Simulation summary

compound; system; functional; ionization energy [eV]
ZrSiO4; (110) thin film, approx. thickness 9 Å, S instead of the outermost O; DFT (PBEsol); 6.5